Computed values

Calculations on monoclinic selenium dioxide [Cc] with r²SCAN+rVV10 (remark: elastically unstable) yield a 44 component of the elastic stiffness tensor in Voigt notation of 11.0 GPa, a 55 component of the elastic stiffness tensor in Voigt notation of 22.8 GPa, a 66 component of the elastic stiffness tensor in Voigt notation of -1.7 GPa, a 15 component of the elastic stiffness tensor in Voigt notation of 13.5 GPa, a 25 component of the elastic stiffness tensor in Voigt notation of -9.0 GPa and a 35 component of the elastic stiffness tensor in Voigt notation of 2.0 GPa.
With r²SCAN+rVV10 shifted to the HSE06 gap, we obtain for Cs3Rb(SeO3)2 [P-3m1] an ordinary index n_o at 589 nm (E ⊥ c) of 1.74 and an index of refraction for c-polarized light (589 nm) of 1.66.